First-principles data

According to HISS, interstitial O in amorphous InGaZnO4 (cooled at 270 K/ps) (at a site where it rests at charge 0 as a peroxide ion, with O bonded to Ga at 1.98 Å, Ga at 2.12 Å, and O bonded to In at 2.09 Å, In at 2.22 Å) (remark: a learned potential made the glass; not checked against measurements, and a related check on crystals missed; a single hole may be bound too weakly; one site in one model; a lower form of another sort isn't counted) has a transition level below conduction band (0/-1) of 1.07 eV, a transition level below conduction band (-1/-2) of 2.25 eV, a transition level above valence band (0/-1) of 2.12 eV and a transition level above valence band (-1/-2) of 0.94 eV.

According to DFT-HSE06, oxygen vacancy in amorphous Ga–Zn–O (Ga:Zn = 1:1) (mean of 6 O sites, each with 1 Ga + 2 Zn nearest neighbours) (remark: a learned potential made the glass; not checked against measurements; the RPA puts such levels lower in energy) has a transition level below conduction band (+2/0) of 0.38 eV, a transition level below conduction band (+2/0, after any downhill hop at each charge) of 0.31 eV and a transition level below conduction band (+2/0, with both charges kept at one site) of 0.75 eV.

At the DFT-r2SCAN level, interstitial oxygen in amorphous indium gallium zinc oxide (In:Ga:Zn = 2:1:3) (where, in charge state 0, a peroxide bond joins an O lying 2.09 and 2.19 Å from two In atoms to an O lying 2.20 Å from In and 2.24 Å from Zn) (remark: a learned potential made the glass; not checked against measurements, and a related check on crystals missed; a single hole may be bound too weakly; one site in one model) shows a transition level below conduction band (0/-1) of 0.81 eV, a transition level below conduction band (-1/-2) of 0.82 eV, a transition level above valence band (0/-1) of 0.30 eV and a transition level above valence band (-1/-2) of 0.29 eV.

At the DFT-r2SCAN level, fluorine substituting for oxygen in amorphous indium zinc oxide with In:Zn = 1:5 (O site, originally CN = 4 with r(O–Zn) = 1.95, 1.96, 1.96, 2.01 Å) (remark: a learned potential made the glass; not checked against measurements; one site in one model; in a larger cell the conduction band may take its electrons; includes a lasting rearrangement of the glass) shows a transition level below conduction band (+1/-1) of -1.46 eV.

According to HSE06 (relaxed in HSE06), N occupying the oxygen site in amorphous 2:3:1 In-Ga-Zn oxide (O site originally coordinated by two Ga (1.88, 2.02 Å), one Zn (2.12 Å) and one In (2.22 Å)) (remark: a learned potential made the glass; not checked against measurements, and a related check on crystals missed; the RPA puts such levels lower in energy; one site in one model) has a transition level below conduction band (+1/-1) of 1.38 eV.